formula  symmetry  case  method  remark  result
La₃Ga₃Al  P-1, triclinic  Sr at the La position (next to 4 Al and 7 Ga), 1 in 12  DFT-r2SCAN  doubtful: the cells may differ in a second way, such as a distortion that only some of them made, so their differences needn't come from the stated change  substitution energy 0.5 eV
Hf₃WAl₈  R3m, rhombohedral  Zn at the Al position (site 2 of 4), 1 in 32  DFT-r2SCAN  -  lattice constant a 5.182 Å; lattice constant c 25.31 Å; mean distance from the doped site to its 6 nearest neighbours 2.571 Å; change in volume per atom -0.276 %
La₂FeZnO₆  R-3, rhombohedral  neutral O monovacancy, 40-atom cell  DFT-r2SCAN  -  density of states within about 0.4 eV of the Fermi level 0.088 states/eV per atom; spin polarisation near the Fermi level 88.79 %; net spin moment of the cell 18 μB; largest spin moment on one atom 3.821 μB
VW₈Mo₄  R-3m, rhombohedral  (10-11) surface, 3.8 Å film  DFT-r2SCAN  -  work function 4.2 eV
GaAl7P8  P3m1  neutral P vacancy (site 2 of 8), 48-atom cell  r2SCAN+D3(BJ)-ATM  -  net spin moment of the cell 1 μB; largest spin moment on one atom 0.109 μB
Mg₂Ge₂PSb₂As  C2, monoclinic  -  GLLB-SC  -  hole mass (harmonic mean over directions) 0.204 m_e
Mn₄FeNi₅  C2/m, monoclinic  (110) surface, 7.7 Å film  DFT-HSE06  -  calculated band gap 0.0 eV
Ca₆Si₂SO  C2/m, monoclinic  -  DFT-PBEsol  -  bulk modulus 51 GPa
Tl₂SnF₂Br₂Cl₂  C2/m, monoclinic  -  DFT (LDA)  -  hole mass (harmonic mean over directions) 0.732 m_e
wurtzite ZnO  P6₃mc, hexagonal  Pd at the Zn position, 1 in 18  r2SCAN+rVV10  -  net spin moment of the cell 2 μB; largest spin moment on one atom 1.147 μB
Mg2CuAs2O8  P-1  (001) surface, 18.6 Å film  SevenNet-l3i5 (machine-learned potential)  -  surface energy 0.4 J/m²
Ba2GaSnP  P-1  -  DFT-HSE06  -  calculated widest gap near the Fermi level 0.276 eV; calculated gap between filled and empty levels 0.276 eV
Ba₂Sr₂Se₃Te  Pmmm, orthorhombic  -  DFT-r2SCAN  -  mean distance from Sr to its 6 nearest neighbours 3.298 Å
NiIn4  R-3m  Zn substituting for In (12-fold site), 1 in 28  DFT-PBEsol  -  density of states within about 0.4 eV of the Fermi level 0.447 states/eV per atom
Y₃Sc₄AlN₈  P2, monoclinic  neutral Sc antisite on the Y site (site 3 of 3), 32-atom cell, from the pure elements  DFT-PBEsol  -  defect formation energy -0.6 eV
HfTeHI  R3m, rhombohedral  neutral Te antisite on the I site, 28-atom cell, from the pure elements  HSE06+D3(BJ)  doubtful: it includes the strain energy of another functional's geometry  defect formation energy 1.6 eV
Ga₃PAsSb  Cmc2₁, orthorhombic  -  DFT-PBEsol  -  transverse speed of sound in a polycrystal 2.798 km/s; elastic Debye temperature 322.6 K
Fe8N  -  (101) film, about 8 Å thick  optPBE-vdW  -  work function 5.0 eV
CsRbSn₄Br₁₀  I422, tetragonal  -  TASK  -  mean electron mass 0.43 electron masses
Zr₅ZnSn₃  P6₃/mcm, hexagonal  Au at the Zn position, 1 in 4  r2SCAN+SOC  -  density of states within about 0.4 eV of the Fermi level 0.692 states/eV per atom
La3CuO6  Cmc21  neutral O vacancy (site 4 of 4), 40-atom cell  DFT-r2SCAN  -  mean outward shift of the defect site's first shell of neighbours 0.208 Å; largest shift of a host atom 0.504 Å
Mn₂FeSi  I4/mmm, tetragonal  As at the Si position, 1 in 8  DFT-PBEsol  doubtful  lattice constant a 3.910 Å; lattice constant c 11.23 Å; mean distance from the doped site to its 8 nearest neighbours 2.416 Å; change in volume per atom 0.710 %
Zr₃PdPtNiAl₃  P-6, hexagonal  -  DFT-PBEsol  -  energy of formation -0.8 eV per atom
PtPdZn4  -  (100) film, about 8 Å thick (on the ordered crystal's own axes)  DFT-PBEsol  -  lattice constant a 3.671 Å; lattice constant b 5.563 Å; mean distance to the nearest neighbour 2.607 Å; height between the outermost atoms 6.533 Å
SnO₂  -  two-dimensional structure  DFT-r2SCAN  -  lattice constant a 3.196 Å; height between the outermost atoms 1.988 Å
β-MoSi₂  -  -  HSE12s  -  calculated widest gap near the Fermi level 0.506 eV; calculated gap between filled and empty levels 0.506 eV
SrLaAgSe₃  P2₁/m, monoclinic  (001) surface, 9.7 Å film  mBEEF  -  ionization potential 5.2 eV
Ta₅As₂P₃  P-6m2, hexagonal  Sb at the P position (site 2 of 2), 1 in 9  DFT-PBEsol  -  density of states within about 0.4 eV of the Fermi level 0.189 states/eV per atom
Zn₂SnO₄  Cmmm, orthorhombic  (110) surface, 9.6 Å film  SCAN+rVV10  doubtful: it includes the strain energy of another functional's geometry  surface energy 0.7 J/m²
Cs₂Rb₂Cd₄Sb₃As  I4mm, tetragonal  -  DFT-PBEsol  -  volume 33 Å³ per atom
MnGa2S4  R3m  sheet, 2 layers  DFT-r2SCAN  -  net moment 0.6 μB per atom
YNiSiN  P4/nmm, tetragonal  (100) surface, 7.2 Å film  DFT-PBEsol  -  density of states within about 0.2 eV of the Fermi level 0.564 states/eV per atom